First-principles data

formula; space group; functional; computed excess of the least direct gap over the band gap in TASK [eV]
SbB₃O₆; C2; TASK; 0.37